Computed values

We ran DFT-PBEsol on NbIrZn (P-6m2) and found that its elastic constant C13 is 108.8 GPa, its elastic constant C33 is 422.7 GPa, its elastic constant C44 is 30.98 GPa, its Drude plasma energy (mean over directions) is 5.580 eV, its Drude plasma energy (in the basal plane) is 5.271 eV and its Drude plasma energy (along c) is 6.151 eV.